First-principles data

CsRb2Cr3Se6 (space group Cm) by r²SCAN (remark: doubtful) => electron effective mass m* 0.48 m0
Ge2 Mg6 Sr1 (space group P4/mmm), point defect $\mathrm{As_{Ge}}$, site fraction 1/8 by r²SCAN => lattice parameter a 4.464 angstrom, lattice parameter c 10.42 angstrom, mean dopant–neighbour distance over the 5 closest atoms 2.766 angstrom, atomic volume change ΔΩ/Ω$_{0}$ -0.001 %
Ta1 Ti1 W2 (space group F$\bar{4}$3m), point defect $\mathrm{O_{i}}^{×}$, 32-atom cell, μ$_{i}$ = μ$_{i}$(pure element) by HSE06 (remark: doubtful: it includes the strain energy of another functional's geometry) => formation energy -3.14 eV
Ga2 Ge1 S1(110) surface (space group I$\bar{4}$2d), 15.8 Å slab by HSEsol => calculated lowest direct bandgap 1.606 eV
GaAl3N4 (space group P-4m2), neutral Al vacancy (site 1 of 2), 32-atom cell, from the pure elements by PBEsol (remark: doubtful) => formation energy 9.20 eV
1T-tin(IV) sulfide by r2SCAN+rVV10 => mean atomic volume 23.0 Å^3/atom
Sc2Cu2Zn (space group P4/mbm) by PBEsol => formation energy per atom -0.26 eV atom⁻¹
Co1 Hf1 Mn1 Nb1(110) surface (space group F$\bar{4}$3m), 8.7 Å slab by r2SCAN+rVV10 => electronic density of states near the Fermi level (within about 0.2 eV) 0.691 states/eV per atom, spin polarization ratio near the Fermi energy -0.67 %, largest atomic spin magnetic moment 3.600 Bohr magnetons